DFT results

crystal  case  method  remark  result
α-cristobalite SiO2(101) slab with single (Q3) silanols at a coverage of 4.9 nm⁻²  C atom (in C6H19GaN3; bonded to 3 H and N; C-N 1.48 Å; one of 2 alike) of reacted Ga(NMe2)3 (turned into C6H19GaN3 (with H from the slab, on O)), at a coverage of 0.61/nm²  PBEsol ΔSCF on r2SCAN+rVV10 geometries  not checked against measurements; other products may be lower  core-level C 1s binding-energy shift (relative to C bonded to 3 H and N in gaseous Ga(NMe2)3) 0.77 eV
cyclo[C(CHCH)CHCHCHCH](ads) + O(ads) → cyclo[C(CHC)CHCHCHCH](ads) + OH(ads) on Ni(111)  -  r2SCAN+rVV10//rev-vdW-DF2  the same calculation in rev-vdW-DF2 missed its lab check  activation energy Ea (reference: reactants adsorbed separately) 1.31 eV
the gas-phase reaction Ga(iPr-amd)3 + H2O → Ga(OH)(iPr-amd)2 + HiPr-amd  iPr-amd: N,N'-diisopropylacetamidinato  PBE0-D3(BJ)  not checked against measurements  reaction enthalpy at 298 K -1.4 kJ mol⁻¹; entropy of reaction at 298 K and 1 bar 87 J/(mol K)
amorphous HfO2 with 6.7×10¹⁴ OH/cm²  reaction [C4H9S]* + HfCp2Cl2 → Cl* + [C4H9S]Hf(C5H5)2Cl (HfCp2Cl2 = dichlorobis(cyclopentadienyl)hafnium) at a full inhibitor layer of butanethiol (bound by BuSH + OH* → C4H9S* + H2O; 3.3 per nm²), A = 1.19 nm², P = 10 Pa  transition-state theory on r2SCAN+rVV10  not checked against measurements; one patch of a glass that a learned potential made; the separated products may be too high; with estimated vibrations  Ea,des of the gaseous product at 250 °C (Arrhenius) 0.83 eV; log10 of the pre-exponential factor for product desorption in s⁻¹ at 250 °C 20.6; lg(k_des/s⁻¹) for gaseous product desorption, T = 250 °C 12.6